{"compound": "B4NP2As", "space_group": "Cm", "method": "DFT (PBEsol)", "Hill-averaged shear modulus G_H [GPa]": 146.1, "Young's modulus E in the Hill approximation [GPa]": 346.9, "polycrystalline Poisson's ratio ν (Hill average)": 0.187, "Vickers hardness predicted by an empirical model [GPa]": 22.06, "longitudinal wave velocity of the polycrystalline aggregate [km/s]": 9.920}
{"compound": "AlCd2AgS4", "space_group": "I-42m", "method": "PET-MAD-S 1.6 (machine-learned potential)", "Hill-averaged shear modulus G_H [GPa]": 18.50, "Young's modulus E in the Hill approximation [GPa]": 50.51, "C11 [GPa]": 79.98, "C12 [GPa]": 54.95, "C13 [GPa]": 55.42, "C33 [GPa]": 71.74}
{"compound": "Ca2SrBaO2S2", "space_group": "P3m1", "method": "MACE-MPA-0 (machine-learned potential)", "Hill-averaged shear modulus G_H [GPa]": 19.26, "Young's modulus E in the Hill approximation [GPa]": 50.63, "C11 [GPa]": 70.29, "C12 [GPa]": 32.59, "C13 [GPa]": 34.61, "C33 [GPa]": 65.67}
{"compound": "SnV4Te8", "space_group": "F-43m", "method": "SevenNet-l3i5 (machine-learned potential)", "Hill-averaged shear modulus G_H [GPa]": 8.42, "Young's modulus E in the Hill approximation [GPa]": 23.34, "C11 [GPa]": 41.69, "C12 [GPa]": 30.78, "C44 [GPa]": 11.25, "polycrystalline Poisson's ratio ν (Hill average)": 0.387}
{"compound": "Al4Ga2PdLa", "space_group": "P4/mmm", "method": "PET-MAD-S 1.6 (machine-learned potential)", "Hill-averaged shear modulus G_H [GPa]": 55.38, "Young's modulus E in the Hill approximation [GPa]": 136.5, "C11 [GPa]": 163.0, "C12 [GPa]": 27.76, "C13 [GPa]": 57.85, "C33 [GPa]": 154.9}
{"compound": "PbHfSi2O8", "space_group": "I-4m2", "method": "PET-OMat-S (machine-learned potential)", "Hill-averaged shear modulus G_H [GPa]": 78.74, "Young's modulus E in the Hill approximation [GPa]": 204.7, "C11 [GPa]": 306.2, "C12 [GPa]": 37.08, "C13 [GPa]": 125.1, "C33 [GPa]": 393.1}
{"compound": "Ga5InP3As3", "space_group": "P3m1", "method": "PET-MAD-S 1.6 (machine-learned potential)", "Hill-averaged shear modulus G_H [GPa]": 40.74, "Young's modulus E in the Hill approximation [GPa]": 102.0, "C11 [GPa]": 125.8, "C12 [GPa]": 44.78, "C13 [GPa]": 29.64, "C33 [GPa]": 155.6}
{"compound": "PtBaSeO6", "space_group": "P312", "method": "PET-OMat-S (machine-learned potential)", "Hill-averaged shear modulus G_H [GPa]": 41.17, "Young's modulus E in the Hill approximation [GPa]": 108.3, "C11 [GPa]": 195.9, "C12 [GPa]": 97.38, "C13 [GPa]": 52.92, "C33 [GPa]": 121.9}
{"compound": "AlGaSc3N5", "space_group": "I4mm", "method": "PET-MAD-S 1.6 (machine-learned potential)", "Hill-averaged shear modulus G_H [GPa]": 161.1, "Young's modulus E in the Hill approximation [GPa]": 382.8, "C11 [GPa]": 444.7, "C12 [GPa]": 47.45, "C13 [GPa]": 123.2, "C33 [GPa]": 362.3}
{"compound": "Zn3InAlS6", "space_group": "R3", "method": "PET-OMat-S (machine-learned potential)", "Hill-averaged shear modulus G_H [GPa]": 25.06, "Young's modulus E in the Hill approximation [GPa]": 62.93, "C11 [GPa]": 73.89, "C12 [GPa]": 28.90, "C13 [GPa]": 20.50, "C33 [GPa]": 99.95}
{"compound": "SnAlPd", "space_group": "F-43m", "method": "PET-OMAD-S (machine-learned potential)", "Hill-averaged shear modulus G_H [GPa]": 32.59, "Young's modulus E in the Hill approximation [GPa]": 87.95, "C11 [GPa]": 133.4, "C12 [GPa]": 79.22, "C44 [GPa]": 36.88, "polycrystalline Poisson's ratio ν (Hill average)": 0.349}
{"compound": "CuKCl2", "space_group": "I-42d", "method": "PET-MAD-S 1.6+D3(BJ) (machine-learned potential)", "remark": "doubtful: it relaxed to a cell whose proportions differ from the given one's by over 8%", "Hill-averaged shear modulus G_H [GPa]": 11.15, "Young's modulus E in the Hill approximation [GPa]": 29.65, "C11 [GPa]": 60.85, "C12 [GPa]": 32.45, "C13 [GPa]": 18.81, "C33 [GPa]": 28.29}
{"compound": "Sn4PbMgS6", "space_group": "P2/m", "method": "DFT (PBEsol)", "Hill-averaged shear modulus G_H [GPa]": 29.18, "Young's modulus E in the Hill approximation [GPa]": 75.31, "max. Γ phonon freq. (computed cell) [1/cm]": 248.2, "polycrystalline Poisson's ratio ν (Hill average)": 0.290, "longitudinal wave velocity of the polycrystalline aggregate [km/s]": 4.289, "aggregate shear-wave velocity V_S [km/s]": 2.332}
{"compound": "Pd3Na2", "space_group": "Immm", "method": "MACE-MPA-0 (machine-learned potential)", "Hill-averaged shear modulus G_H [GPa]": 12.88, "Young's modulus E in the Hill approximation [GPa]": 35.19, "polycrystalline Poisson's ratio ν (Hill average)": 0.366, "longitudinal wave velocity of the polycrystalline aggregate [km/s]": 3.271, "aggregate shear-wave velocity V_S [km/s]": 1.506, "Debye temperature from elastic constants [K]": 182.1}
{"compound": "Cd3ZnTe3Se", "space_group": "R3m", "method": "PET-OMAD-S (machine-learned potential)", "Hill-averaged shear modulus G_H [GPa]": 15.59, "Young's modulus E in the Hill approximation [GPa]": 41.84, "C11 [GPa]": 68.92, "C12 [GPa]": 34.70, "C13 [GPa]": 28.99, "C33 [GPa]": 73.71}
{"compound": "Ga2In2STe3", "space_group": "Pm", "method": "rVV10", "Hill-averaged shear modulus G_H [GPa]": 12.99, "Young's modulus E in the Hill approximation [GPa]": 32.98, "max. Γ phonon freq. (computed cell) [1/cm]": 247.8, "polycrystalline Poisson's ratio ν (Hill average)": 0.269}
{"compound": "Ca4Cl5F3", "space_group": "Pm", "method": "PET-MAD-S 1.6 (machine-learned potential)", "Hill-averaged shear modulus G_H [GPa]": 13.12, "Young's modulus E in the Hill approximation [GPa]": 34.62, "max. Γ phonon freq. (computed cell) [1/cm]": 361.6, "polycrystalline Poisson's ratio ν (Hill average)": 0.320, "longitudinal wave velocity of the polycrystalline aggregate [km/s]": 4.215, "aggregate shear-wave velocity V_S [km/s]": 2.170}
{"compound": "Hg2CdZn3Se4Te2", "space_group": "Cm", "method": "Stillinger-Weber (force field)", "Hill-averaged shear modulus G_H [GPa]": 22.87, "Young's modulus E in the Hill approximation [GPa]": 60.76, "max. Γ phonon freq. (computed cell) [1/cm]": 310.9, "ΔH_mix relative to Cd2HgSe2Te (P3m1) and Zn2HgSe2Te (P3m1) [meV per atom]": 6.481, "polycrystalline Poisson's ratio ν (Hill average)": 0.328, "longitudinal wave velocity of the polycrystalline aggregate [km/s]": 3.679}
{"compound": "In2CuAgSeSTe2", "space_group": "P1", "method": "MACE-MPA-0 (machine-learned potential)", "Hill-averaged shear modulus G_H [GPa]": 14.55, "Young's modulus E in the Hill approximation [GPa]": 39.23, "max. Γ phonon freq. (computed cell) [1/cm]": 262.3, "ΔH_mix relative to AgCuIn2Se2Te2 (C2) and AgCuIn2S2Te2 (C2) [meV per atom]": -0.255, "polycrystalline Poisson's ratio ν (Hill average)": 0.348, "longitudinal wave velocity of the polycrystalline aggregate [km/s]": 3.377}
{"compound": "Ni3Ru3MoNb2W3", "space_group": "P-1", "method": "PET-OMat-S (machine-learned potential)", "Hill-averaged shear modulus G_H [GPa]": 95.63, "Young's modulus E in the Hill approximation [GPa]": 254.1, "max. Γ phonon freq. (computed cell) [1/cm]": 250.5, "ΔH_mix relative to WMoRuNi (Pmmm) and WNbRuNi (Pmmm) [meV per atom]": -0.381, "polycrystalline Poisson's ratio ν (Hill average)": 0.329, "longitudinal wave velocity of the polycrystalline aggregate [km/s]": 5.460}
{"compound": "AgHg2InSe3S", "space_group": "Cm", "method": "PET-OMat-S+D3(BJ) (machine-learned potential)", "Hill-averaged shear modulus G_H [GPa]": 13.01, "Young's modulus E in the Hill approximation [GPa]": 35.70, "polycrystalline Poisson's ratio ν (Hill average)": 0.372, "longitudinal wave velocity of the polycrystalline aggregate [km/s]": 3.087, "aggregate shear-wave velocity V_S [km/s]": 1.393, "Debye temperature from elastic constants [K]": 154.7}
{"compound": "Au2Rb6IBr3", "space_group": "C2", "method": "DFT (PBEsol)", "Hill-averaged shear modulus G_H [GPa]": 5.93, "Young's modulus E in the Hill approximation [GPa]": 15.32, "polycrystalline Poisson's ratio ν (Hill average)": 0.291, "longitudinal wave velocity of the polycrystalline aggregate [km/s]": 2.184, "aggregate shear-wave velocity V_S [km/s]": 1.185}
{"compound": "AuPd3Pt8", "space_group": "C2/m", "method": "EAM (force field)", "Hill-averaged shear modulus G_H [GPa]": 55.70, "Young's modulus E in the Hill approximation [GPa]": 155.9, "max. Γ phonon freq. (computed cell) [1/cm]": 194.2, "ΔH_mix relative to Pt2Pd (I4/mmm) and Pt2Au (I4/mmm) [meV per atom]": -0.542, "polycrystalline Poisson's ratio ν (Hill average)": 0.399, "longitudinal wave velocity of the polycrystalline aggregate [km/s]": 4.174}
{"compound": "VTaMg4As6", "space_group": "Cm", "method": "PET-OMAD-S (machine-learned potential)", "Hill-averaged shear modulus G_H [GPa]": 9.24, "Young's modulus E in the Hill approximation [GPa]": 26.15, "polycrystalline Poisson's ratio ν (Hill average)": 0.415, "longitudinal wave velocity of the polycrystalline aggregate [km/s]": 3.881, "aggregate shear-wave velocity V_S [km/s]": 1.478, "Debye temperature from elastic constants [K]": 169.6}
{"compound": "Pt2ScYSb2", "space_group": "P-4m2", "method": "DFT (PBEsol)", "Hill-averaged shear modulus G_H [GPa]": 56.33, "Young's modulus E in the Hill approximation [GPa]": 145.7, "max. Γ phonon freq. (computed cell) [1/cm]": 242.5, "ΔH_mix relative to YPtSb (F-43m) and ScPtSb (F-43m) [meV per atom]": 10.12, "polycrystalline Poisson's ratio ν (Hill average)": 0.293, "longitudinal wave velocity of the polycrystalline aggregate [km/s]": 4.474}
{"compound": "ZnSbS3", "space_group": "C2/m", "method": "PET-MAD-S 1.6+D3(BJ) (machine-learned potential)", "Hill-averaged shear modulus G_H [GPa]": 16.26, "Young's modulus E in the Hill approximation [GPa]": 40.87, "polycrystalline Poisson's ratio ν (Hill average)": 0.257}
{"compound": "Ag2CuIn", "space_group": "P4/mmm", "method": "PET-OMAD-S (machine-learned potential)", "Hill-averaged shear modulus G_H [GPa]": 25.63, "Young's modulus E in the Hill approximation [GPa]": 70.97, "C11 [GPa]": 116.9, "C12 [GPa]": 98.42, "C13 [GPa]": 91.01, "C33 [GPa]": 128.5}
{"compound": "ScLaGe2O7", "space_group": "C2", "method": "SevenNet-0+D3(BJ) (machine-learned potential)", "Hill-averaged shear modulus G_H [GPa]": 44.25, "Young's modulus E in the Hill approximation [GPa]": 117.2, "polycrystalline Poisson's ratio ν (Hill average)": 0.324, "longitudinal wave velocity of the polycrystalline aggregate [km/s]": 5.939, "aggregate shear-wave velocity V_S [km/s]": 3.028, "Debye temperature from elastic constants [K]": 421.1}
{"compound": "BiLuO2I2", "space_group": "P4mm", "method": "DFT (LDA)", "Hill-averaged shear modulus G_H [GPa]": 24.57, "Young's modulus E in the Hill approximation [GPa]": 61.02, "C11 [GPa]": 129.0, "C12 [GPa]": 40.30, "C13 [GPa]": 16.41}
{"compound": "AuCu2Na3C6", "space_group": "C2/m", "method": "PET-MAD-S 1.6 (machine-learned potential)", "Hill-averaged shear modulus G_H [GPa]": 23.03, "Young's modulus E in the Hill approximation [GPa]": 59.58, "max. Γ phonon freq. (computed cell) [1/cm]": 1973, "polycrystalline Poisson's ratio ν (Hill average)": 0.294, "longitudinal wave velocity of the polycrystalline aggregate [km/s]": 4.602, "aggregate shear-wave velocity V_S [km/s]": 2.487}
{"compound": "Ge4TeSe3", "space_group": "R3m", "method": "DFT (PBEsol)", "Hill-averaged shear modulus G_H [GPa]": 29.13, "Young's modulus E in the Hill approximation [GPa]": 71.57, "C11 [GPa]": 104.1, "C12 [GPa]": 24.05, "C13 [GPa]": 28.13, "C33 [GPa]": 49.09}
{"compound": "TiMgF6", "space_group": "Fm-3m", "method": "DFT (LDA)", "Hill-averaged shear modulus G_H [GPa]": 46.16, "Young's modulus E in the Hill approximation [GPa]": 119.1, "C11 [GPa]": 237.3, "C12 [GPa]": 23.60, "C44 [GPa]": 24.21}